Calculated properties

DFT (PBE) predicts that Bi2Co2BaO (P4/mmm) (under biaxial strain of -0.75% in the (001) plane) has a strain perpendicular to the (001) plane of 1.022 %. DFT (PBEsol) predicts that MoTi (Cmmm) (under biaxial strain of +0.5% in the (001) plane) has a calculated band gap of 0.00 eV. DFT (PBE) gives BiGaFe6 (P-6m2) a magnetic moment of 1.81 Bohr magnetons per atom. DFT (PBE) gives LiTe2O6 (Fd-3m) a calculated band gap of 0.00 eV. DFT (PBE) gives Zn2GaSi (Fm-3m) an atomic volume of 16.8 A^3/atom. DFT (PBE) predicts that an ultrathin sheet of Mo2SSe3 (+1.6% uniaxial strain along the shortest lattice vector) has a calculated band gap of 1.42 eV. MACE-MPA-0 (machine-learned potential) gives AgK5S3 (P-62m) (under biaxial strain of -3% in the (0001) plane) a strain energy of 12.24 meV atom⁻¹ and a mean in-plane normal stress in the tension-positive convention of -2.143 GPa. PW91 predicts that BiSb3Zr4O14 (R-3m) has a m_e* of 0.55 m0.